germanium triphosphide (0001) (space group R-3m) (Ge termination above 3 P) was studied in r2SCAN, where its surface energy equals 0.19 J/m².